{"compound": "indium gallium aluminum nitride InGaAlN3", "space_group": "P3m1", "system": "-1.2% axial strain in the [0001] direction", "method": "HSE06@PBE", "calculated band-gap energy [eV]": 2.03}
{"compound": "Li4Ag2ZnGe", "space_group": "R3m", "method": "revTPSS", "calculated band-gap energy [eV]": 0.00}